1. Ru<sub>2</sub>Y<sub>3</sub>Si<sub>3</sub> [Cmcm]: DFT (r2SCAN) total magnetic moment per atom 0.00 μB per atom
2. Cu2InCrS4 [Cm]: DFT (r2SCAN) total magnetic moment per atom 0.00 μB per atom
3. BeP<sub>2</sub>O<sub>6</sub> [C2]: r2SCAN+rVV10 total magnetic moment per atom 0.00 μB per atom
4. LiSH [Ama2]: DFT (r2SCAN) total magnetic moment per atom 0.00 μB per atom
5. SnTi<sub>2</sub>B [P6<sub>3</sub>/mmc]: DFT (r2SCAN) total magnetic moment per atom 0.00 μB per atom
6. Ra2WO5 [Pna21]: DFT (r2SCAN) total magnetic moment per atom 0.00 μB per atom
7. Sn<sub>4</sub>CoLa<sub>2</sub> [Amm2]: r2SCAN+rVV10 total magnetic moment per atom 0.00 μB per atom
8. GaRh<sub>5</sub>Mg<sub>2</sub>B<sub>2</sub> [P4/mbm]: DFT (r2SCAN) total magnetic moment per atom 0.00 μB per atom